Calculated properties

We ran r²SCAN on Co on C's site in 3C-SiC in F-43m (remark: this charge state isn't settled) and found that its d_min(Co–C), q = 0 is 2.08 Å and its cobalt displacement from the lattice site in the 0 charge state is 1.60 Å. We ran HSE on interstitial Co in C in Fd-3m and found that its d_min(Co–C), q = +1 is 1.72 Å, its d_min(Co–C), q = 0 is 1.68 Å and its d_min(Co–C), q = -1 is 1.72 Å.